formula  symmetry  case  functional  remark  result
CdInPSe  -  (11-20) surface slab, ~8 Å thick, indexed on the ordered crystal's axes, outermost P replaced by As  HSE06  -  electron affinity 3.73 eV
PdAuSn4  P4/mmm  -  AM05  -  density of states within about 0.4 eV of the Fermi level 0.436 states/eV per atom
ZrPtIn  F-43m  neutral antisite Pt on the In sublattice, 24-atom host supercell  PBEsol  -  density of states within about 0.4 eV of the Fermi level 1.109 states/eV per atom
glaserite-type Rb3NaRu2O8  -  F at the O position (2-fold site), on 1 of 24 sublattice sites  PBEsol  -  lattice constant a 6.075 Å; lattice constant c 7.845 Å; mean distance from the doped site to its nearest neighbour 2.009 Å; change in volume per atom 0.633 %
ScBiFe2O6  Amm2  neutral antisite Sc on the Fe sublattice, 30-atom host supercell  r2SCAN  not the ground state  net spin moment of the cell 25 μB; largest spin moment on one atom 3.827 μB
ordered In0.5Ga0.5N  -  (100) surface slab, thickness ≈ 8 Å, indexed as {11-20} in the underlying hexagonal cell, Sc substituted for the outermost In  LDA  -  ionization potential 4.81 eV
Na4FeO3  Cc  neutral H interstitial defect, 48-atom host supercell  r2SCAN  -  net spin moment of the cell 23 μB; largest spin moment on one atom 3.481 μB
NbRh8  I4/mmm  -  PBEsol  -  density of states within about 0.2 eV of the Fermi level 1.122 states/eV per atom; shear modulus (Hill average) 158.3 GPa; Young's modulus (Hill average) 400.5 GPa; elastic constant C11 520.5 GPa; elastic constant C12 120.2 GPa; elastic constant C13 212.1 GPa
ZrTe2  P63mc  2D slab, 3L  SOGGA  doubtful: the result may have an error that comes from the set-up or the analysis  work function 4.89 eV
In5Al2As7  I-4m2  Hg at the In position (site 1 of 3), on 1 of 10 sublattice sites  r2SCAN  -  lattice constant a 4.200 Å; lattice constant c 42.40 Å; mean distance from the doped site to its 4 nearest neighbours 2.636 Å; change in volume per atom -0.112 %
InPb2I5  Fmmm  neutral I interstitial, 32-atom cell, from the pure elements  HSE06  doubtful: it includes the strain energy of another functional's geometry  formation energy 1.80 eV
CsAsF4  C2  -  r2SCAN+SOC  -  electron effective mass 1.35 m_e